Crystal  Case  Method  Remark  Result
freestanding (110)-oriented tetragonal ZrO2 (P42/nmc) thin film with a thickness of 2 cation layers  3.6 × 3.6 × 5.2 Å cell setting, bare surfaces, lateral lattice parameters relaxed, areas from the unrelaxed slab  HSE06 on r²SCAN+rVV10 geometries  not checked against measurements  relative energy of the parent bulk polymorph, referenced to bulk monoclinic P21/c 95.3 meV per cation
freestanding HfO2 membrane with (010) faces and 6 cation layers, derived from the centrosymmetric Pbcn polymorph  orientation given for a 4.9 × 5.7 × 5.2 Å bulk cell, each surface carrying 2 adsorbed H2O per 25 Å²  r²SCAN on r²SCAN+rVV10 geometries  not checked against measurements  relative energy of the parent bulk polymorph, referenced to bulk monoclinic P21/c 92.7 meV per cation
free-standing (101) slab of polar orthorhombic (Pca21) Hf0.5Zr0.5O2 with 8 cation layers  [001] polar axis, layer-by-layer Hf/Zr ordering, peroxide-type O adsorption on both faces (3 added O per face per 37 Å²)  r²SCAN on r²SCAN+rVV10 geometries  not checked against measurements  relative energy of the parent bulk polymorph, referenced to bulk monoclinic P21/c 54.6 meV per cation; vacuum level difference between the polar faces (positive minus negative) -1.91 eV